Simulation summary

According to r²SCAN+SOC, orthorhombic As2BaCu4 [Cmmm, No. 65] (+2.4% biaxial strain parallel to (100)) has a density of states within about 0.2 eV of the Fermi level of 0.351 states/eV per atom. At the r²SCAN-L level, hexagonal LaPdSi [P-6m2, No. 187] (-1.2% axial strain in the [1-100] direction) shows a density of states within about 0.2 eV of the Fermi level of 0.751 states/eV per atom, a mean Fermi velocity of 3.755 10⁵ m/s, an energy relative to the unstrained cell of 0.419 meV/atom and a uniaxial stress, positive in tension of -1.075 GPa. At the r²SCAN+SOC level, tetragonal AgAu3Mg2Y2 [I4mm, No. 107] shows a density of states within about 0.2 eV of the Fermi level of 0.474 states/eV per atom. At the SCAN level, cubic AgBiMgSr [F-43m, No. 216] (remark: doubtful) shows a density of states within about 0.2 eV of the Fermi level of 0.106 states/eV per atom. According to DFT (r2SCAN), orthorhombic Si3Ti2V [Amm2, No. 38] (-0.8% biaxial strain parallel to (100)) has a density of states within about 0.2 eV of the Fermi level of 0.530 states/eV per atom, an energy relative to the unstrained cell of 0.969 meV/atom and a mean in-plane stress, positive in tension of -1.635 GPa. According to DFT (r2SCAN), trigonal Cu3Ir4Pb2 [P-3m1, No. 164] has a density of states within about 0.2 eV of the Fermi level of 0.490 states/eV per atom. According to DFT (r2SCAN), WGa [Cmcm] has a density of states within about 0.2 eV of the Fermi level of 0.623 states/eV per atom and a mean Fermi velocity of 4.499 10⁵ m/s. At the r²SCAN+SOC level, tetragonal Au3GeY [P4mm, No. 99] shows a density of states within about 0.2 eV of the Fermi level of 0.409 states/eV per atom. At the DFT (r2SCAN) level, tetragonal Ag3AuSc4 [P4/mmm, No. 123] shows a density of states within about 0.2 eV of the Fermi level of 0.683 states/eV per atom. At the hybrid DFT (HSE06) level, hexagonal InNi3Sn2 [P6/mmm, No. 191] (-1.5% biaxial strain parallel to (0001)) shows a density of states within about 0.2 eV of the Fermi level of 0.218 states/eV per atom, an energy relative to the unstrained cell of 6.131 meV/atom and a mean in-plane stress, positive in tension of -3.806 GPa. At the hybrid DFT (HSE06) level, CsF2 [I4/mmm] (+5.4% shear strain between [110] and [001]) shows a density of states within about 0.2 eV of the Fermi level of 0.402 states/eV per atom, a mean Fermi velocity of 5.757 10⁵ m/s, an energy relative to the unstrained cell of 1.611 meV/atom and a shear stress of 0.438 GPa. According to DFT (r2SCAN), trigonal Al2Ga3Lu [P-3m1, No. 164] has a density of states within about 0.2 eV of the Fermi level of 0.188 states/eV per atom, a Drude plasma energy (along c) of 3.768 eV and a resistivity times mean free path, ρλ (in the basal plane) of 19.61 10⁻¹⁶ Ω m².